First-principles data

At the r²SCAN level, SrLaGa3O7 (space group Cmm2) (remark: signs depend on the cell's orientation) shows a nonlinear optical coefficient d32 of 0.18 pm/V, a nonlinear optical coefficient d31 of -0.05 pm/V and a nonlinear optical coefficient d33 of -0.02 pm/V.
At the r²SCAN level, Al3Pd2Sm (space group P6/mmm, #191) shows a vibrational free energy at 50 K of 34 meV per atom, a vibrational free energy at 100 K of 30 meV per atom, a vibrational free energy at 200 K of 12 meV per atom, a vibrational free energy at 298 K of -16 meV per atom, a vibrational free energy at 600 K of -146 meV per atom and a vibrational free energy at 1000 K of -376 meV per atom.
At the HSE06 + spin-orbit coupling level, AgTeSe3 (space group C2/m) shows a ni at 300 K of 4.3e+17 per cm³, a ni at 600 K of 7.3e+18 per cm³ and a ni at 900 K of 2.7e+19 per cm³.
According to r²SCAN, Al2Zn5S8 (space group I-4m2, #119) (remark: without LO-TO splitting) has a highest Γ-point phonon frequency of 486 1/cm.
According to r²SCAN, P 2p core electrons in Ag3PS4 (space group Pmn21, #31) (reference: CoP, in space group 62) has a core-level binding energy referenced to the VBM of 131.41 eV, a binding energy shift ΔEB of 1.91 eV, an initial-state BE shift of 1.05 eV and a core-hole screening contribution to the binding energy shift of 0.86 eV.
According to r2SCAN+U, MoMg2O4 (space group P4122, #91) has a specific heat capacity at constant volume cV (T = 298 K) of 0.618 J/g·K.
At the r2SCAN + spin-orbit coupling level, GeS2 (space group P42/nmc) shows an intrinsic electrical conductivity in the a direction divided by the relaxation time at 900 K of 0.0012 ×10¹⁸ per Ω m s and an undoped conductivity σ along lattice vector c divided by scattering time τ at 900 K of 0.00056 ×10¹⁸ per Ω m s.
According to r²SCAN, Cu3BaO4 (space group Cmmm, #65) (evaluated at temperature T = 600 K) has a median phonon group velocity (heat-carrying modes, minimum-κ direction) of 1.8 km/s and a median phonon scattering time for heat-carrying modes in the direction of poorest heat conduction of 4.5 ps.
At the r2SCAN+rVV10 level, ZnC6H2O4N2·2H2O (space group P-1, #2) shows a r.m.s. amplitude of vibration of zinc parallel to the a axis at 298 K of 0.125 Å, a r.m.s. amplitude of vibration of zinc parallel to the b axis at 298 K of 0.118 Å, a Zn c-axis RMS displacement at 298 K of 0.089 Å, a r.m.s. amplitude of vibration of carbon parallel to the a axis at 298 K of 0.113 Å, a r.m.s. amplitude of vibration of carbon parallel to the b axis at 298 K of 0.105 Å and a C c-axis RMS displacement at 298 K of 0.093 Å.
According to r2SCAN+rVV10, AgLaSrS3 (space group Pnma, #62) (remark: without LO-TO splitting) has a highest Γ-point phonon frequency of 290 1/cm.
At the HSE level, Ca4Sb2Te (space group I-42d) shows an ε∞ of 8.54, a refr. index of 2.92, a Δn of 0.022, a sub-gap reflectivity R of 0.240 and an electronic polarizability αe of 35.9 Å³ per formula unit.
According to r²SCAN, the Ta 4f core level of TiTaN2 (space group P4/mmm) (reference: tantalum, in space group 229) has a XPS binding energy referenced to EF of 23.93 eV, a binding energy shift ΔEB of 2.33 eV, an initial-state BE shift of 2.41 eV and a core-hole screening contribution to the binding energy shift of -0.08 eV.